Computed values

finite-field PBEsol run on aminated monoclinic HfO2(001) covered with bridging NH2 (3.8 per nm²) and bridging OH (3.8 per nm²), those unreacted O-H bonds that were held in place (3 per cell) around the step N-H* + SiMe3(NMe2) → N-SiMe3* + HNMe2, cell area 1.1 nm² (remark: not checked against measurements; each bond is taken as a local mode) finished: total integrated IR intensity of their stretching bands before the step (out-of-plane polarization) = 3 km/mol
finite-field PBEsol run on β-Si3N4(0001) with 6.0 NH2 and 6.0 NH per nm², those unreacted N-H bonds that were held in place (21 per cell) around the step N-H* + RuCp2 → N-Ru(C5H5)* + CpH, 1.5 nm² cell (remark: not checked against measurements; the product may have lower forms; each bond is taken as a local mode) finished: total integrated IR intensity of their stretching bands after the step (out-of-plane polarization) = 175 km/mol